## La<sub>3</sub>RhSe<sub>2</sub>, slab cut parallel to the (001) plane, film thickness ~9 Å, plane indexed on the ordered lattice
BLYP results
work function: 2.47 eV

## tetragonal La<sub>4</sub>Al<sub>2</sub>O (#139)
AM05 results
density of states within about 0.4 eV of the Fermi level: 1.005 states/eV per atom